When Ag1 In2 Sb1 Te2 (space group I-4m2) is calculated with r2SCAN, the net magnetic moment is 0.00 μB per atom.
We ran r2SCAN on Cs2 Se4 Si1 (space group C2/m) and found that its net magnetic moment is 0.00 μB per atom.
We ran r2SCAN on Sb3Te2 (space group R-3m) and found that its net magnetic moment is 0.00 μB per atom.
We ran r²SCAN+rVV10 on Na3VOS3 (space group Pnma) and found that its net magnetic moment is 0.00 μB per atom.